DFT results

Cd3UO6 (cadmium uranium oxide) (R-3, no. 148); r2SCAN shifted to the HSE06 gap; photon energy at which the direct absorption coefficient reaches 1 μm⁻¹: 3.79 eV; calculated absorption onset energy minus bandgap: 0.15 eV; photon energy at which the direct absorption coefficient reaches 10 μm⁻¹: 4.48 eV; α at 589 nm (direct transitions only): 0.00 per μm; η_max of an ideal 0.5 μm thick solar cell (direct transitions only): 0.4 %
BaCo2(PO4)2 (R-3, no. 148); r2SCAN+U shifted to the HSE06 gap; photon energy at which the direct absorption coefficient reaches 1 μm⁻¹: 4.29 eV; calculated absorption onset energy minus bandgap: 0.34 eV; photon energy at which the direct absorption coefficient reaches 10 μm⁻¹: 5.68 eV; α at 589 nm (direct transitions only): 0.00 per μm; η_max of an ideal 0.5 μm thick solar cell (direct transitions only): 0.0 %